Computed values

a-InGaO (In:Ga = 1:1), nearest metal to an H on metal at an O vacancy holding one H (charge +1) by LAK ΔSCF on r2SCAN geometries (remark: not checked against measurements; a learned potential made the glass; without the cell's charged background, about 0.2 eV higher per unit of positive charge; some sites include a lasting rearrangement of the glass) → lowest In 3d binding energy shift among 4 In sites with respect to the In average in the defect-free film -0.15 eV, In 3d binding energy minus its mean over In atoms in the defect-free film, highest of 4 sites where the atom in question is In 0.33 eV
a-InZnO (In:Zn = 1:3), 13 O atoms (those within 4 Å of the defect) at an O vacancy (charge +2; the missing O was bonded to 2 In and 2 Zn; nearest metals In at 2.2 Å, Zn at 2.5 Å, Zn at 2.5 Å, In at 2.7 Å and In at 3.2 Å) by DFT (r2SCAN) (remark: not checked against measurements; a learned potential made the glass; without the cell's charged background, about 0.2 eV higher per unit of positive charge) → site-averaged initial-state O 1s CLBE shift relative to the same sites without the defect 0.13 eV
film of HfO<sub>2</sub> on SiO<sub>2</sub>-covered Si(001), Si atom (bonded to 2 O at 1.62 to 1.65 Å and 2 Si at 2.38 to 2.40 Å; 0.3 Å into the Si from the Si/SiO2 interface at the channel's lower face) in a stack by PBEsol ΔSCF on HSE06 geometries (remark: atoms' shifts narrowly missed their lab check; one small model of the interface; the frozen core made Si's shifts 12% too large in test molecules) → Si 2p chemical shift from the average binding energy in the bulk-like region of the elemental Si 1.64 eV, initial-state component of the Si 2p chemical shift from the mean peak position inside the silicon 0.99 eV, final-state contribution to the Si 2p core-level shift relative to the mean line inside the silicon 0.65 eV
a-GaZnO (Ga:Zn = 2:1), Ga atom (neighbours O at 1.85, 1.87, 1.92 and 1.97 Å; nearest metal Ga at 2.92 Å; 2.21 Å from the defect) at an O vacancy (charge +1; the missing O was bonded to 3 Ga; nearest metals Ga at 1.6 Å, Ga at 1.9 Å, Ga at 2.2 Å, Zn at 3.4 Å and Ga at 3.5 Å) by HSE06 on r2SCAN geometries (remark: not checked against measurements; a learned potential made the glass; this method's Ga and In couplings were 30 to 70% too small in two measured radicals; the isotropic part lacks core polarization; this form is never the stable one in HSE06) → A<sub>iso</sub>(⁶⁹Ga) 17.5 MHz, ⁶⁹Ga principal hyperfine coupling (smallest in magnitude) 9.4 MHz, intermediate-magnitude principal value of the ⁶⁹Ga hyperfine tensor 10.6 MHz, ⁶⁹Ga hyperfine principal value (largest in magnitude) 32.3 MHz
the gas-phase ion-pair formation e⁻ + SiF(NH2)3 → SiF(NH2)2⁺ + NH2⁻ + e⁻ by r2SCAN-D4//ωB97X-D3(BJ) (remark: not checked against measurements) → 0 K thermochemical limit for the reaction 10.50 eV
cubic TaC (tantalum carbide) in Fm-3m, bound Cl–vacancy pair, with the vacancy on the C site,, Cl coordination: 6 Ta + 12 C, vacancy E<sub>f</sub> included, Cl ref.: HCl with H<sub>2</sub> evolved, C ref.: pure element by PBEsol on rescaled r2SCAN geometries (remark: not checked against measurements) → heat of solution without zero-point correction 4.03 eV, solution energy including r2SCAN zero-point energy 4.04 eV
fcc Ni, lattice vacancy (V<sub>Ni</sub>) by DFT (PBEsol) → difference in total spin moment between the defective and perfect supercells, M(defect) − M(perfect) -0.6 μ_B
RhF<sub>6</sub> (g) + 3 HCHO (g) = Rh (s) + 3 CO (g) + 6 HF (g) by optB88-vdW//rev-vdW-DF2 (remark: this method missed its lab check, putting depositions too far uphill) → electronic energy change of the reaction, ΔE -5.83 eV, free energy of reaction, ΔG<sub>r</sub>, at 200 °C and a partial pressure of 1 bar for each gas -9.33 eV, free energy of reaction, ΔG<sub>r</sub>, at 300 °C and a partial pressure of 1 bar for each gas -10.03 eV, free energy of reaction, ΔG<sub>r</sub>, at 400 °C and a partial pressure of 1 bar for each gas -10.73 eV
solid In(CH2SiMe3)3 (CH2SiMe3 has SMILES C[Si](C)(C)[CH2-]), molecular solid crystallizing in P-1, primitive cell containing 2 formula units by rev-vdW-DF2 (remark: this method missed its lab check on differences between like compounds; this functional's sublimation energies depend on the pseudopotentials) → static sublimation energy without vibrational contributions 122.7 kJ mol⁻¹, heat of sublimation at 298 K 117.4 kJ mol⁻¹, negative of the intermolecular lattice energy 152.3 kJ mol⁻¹, single-molecule energy change on optimisation in vacuo from the solid-state geometry -29.5 kJ mol⁻¹
peroxide defect (q = +2) formed by hole self-trapping in amorphous Ga-Zn oxide with Ga:Zn = 1:1, on atoms within a few angstroms of one oxygen site at the valence band top, originally bonded to zinc atoms at 1.89, 1.90 and 1.91 Å by DD-PBE0 (remark: a learned potential made the glass; not checked against measurements, and a related check on crystals missed; a single hole may be bound too weakly; one site in one model; a lower form of another sort isn't counted) → effective Hubbard correlation energy U of the defect -0.19 eV
bare α-Al2O3(0001), etch step *AlCl2 + HCl(g) → *AlCl2-Cl + H (on 1 O) (HCl splitting its H-Cl bond; once the site has reacted with 2 HCl), 1.37 nm² cell by RPBE//r2SCAN+rVV10 (remark: not checked against measurements; other bonds change too) → reaction energy from the separated reactants to the product -2.37 eV
the reaction BHCl2* → BCl2* + H* on Ru(0001) by RPBE//rev-vdW-DF2 (remark: not checked against measurements) → reaction energy for separately adsorbed reactants and products 0.05 eV
amorphous InGaZnO4 of low density (5.53 g/cm³), Ga atom (bonded to 4 O; 3.57 Å from the defect) at an O vacancy holding two H (charge +2; as one H on metal and a hydroxyl; the missing O was bonded to 2 In and 2 Zn; nearest metals In at 1.9 Å, In at 2.1 Å, Zn at 2.4 Å, Zn at 3.1 Å and Ga at 3.6 Å) by DFT (r2SCAN) (remark: not checked against measurements; a learned potential made the glass; without the cell's charged background, about 0.2 eV higher per unit of positive charge; with the core hole its sign may differ) → initial-state Ga 1s core-level binding energy shift relative to the Ga average in the defect-free film 0.62 eV, initial-state contribution to the Ga 1s binding energy shift, referenced to the same atom with no defect present 0.10 eV
Al<sub>0.75</sub>Sc<sub>0.25</sub>N (wurtzite), Ga content 8.33% of cation sites, 0 GPa, one Al<sub>32</sub>Sc<sub>12</sub>Ga<sub>4</sub>N<sub>48</sub> quasirandom supercell, spatially uniform +P to −P switching through P6_3/mmc by DFT (PBEsol) (remark: the same calculation in r2SCAN+rVV10 missed its lab check; real films switch at far lower fields) → forward-switching intrinsic E<sub>c</sub>, from the steepest gradient of the energy–polarization path 15.3 MV/cm, intrinsic coercive field from max. dE/dP along the path, backward switching 14.7 MV/cm
a-InZnO (In:Zn = 2:1), O atom (bonded to 3 In and 1 Zn at 1.97 to 2.18 Å), undefected host, quenched structure no. 1 by LAK on r2SCAN geometries (remark: such values missed their lab check; a learned potential made the glass) → C_Q (e²qQ/h) of ¹⁷O -1.30 MHz
gas-phase dissociative ionization e⁻ + AsCl2(NEtMe) → AsCl(NEtMe) + Cl⁺ + 2 e⁻ by ωB97M-V//ωB97X-D3(BJ) (remark: not checked against measurements) → 0 K thermochemical limit for the reaction 16.33 eV